DFT results

Compound, Space group, measured, Theory, Calculated band gap [eV]
CuPdAg4, "C2/m, no. 12", -, HSE06, 0.0
BaO, "F-43m, no. 216", BaO (Fm-3m): band gap 3.9 eV, PBEsol, 2.3